DFT results

- elpasolite Cs<sub>2</sub>NaLuBr<sub>6</sub> (Fm-3m, cubic): DFT-HSE06 volume 36.7 Å³/atom
- ordered Hf<sub>0.5</sub>Zr<sub>1.5</sub>Ni (P4mm, tetragonal): DFT-r2SCAN volume 18.3 Å³/atom